Computed values

At the vdW-DF-cx level, a neutral Au vacancy in YAuBi2 in P4/mmm (32-atom cell) shows a density of states within about 0.4 eV of the Fermi level of 0.477 states/eV per atom.
At the DFT-HSE06 level, a substitutional Li impurity at the Zn site in PbCd2ZnSe4 in Cm, #8 (1-in-4 replacement) (remark: doubtful: the k-mesh, or the interpolation on it, may be too coarse) shows a theoretical widest gap near the Fermi level of 0.742 eV.
According to BEEF-vdW, a substitutional Pb impurity at the Ag site in a sheet of Ag2HfCl6 (1-in-8 replacement) (remark: doubtful: the moment doesn't fit the electron count, so bands are partly filled on this k-mesh) has a theoretical widest gap near the Fermi level of 2.830 eV and a theoretical gap between filled and empty levels of 0.000 eV.
According to DFT-r2SCAN, the (10-10) surface plane of WNi2 in P6/mmm, #191 (3.5 Å thick film) has a work function of 4.80 eV.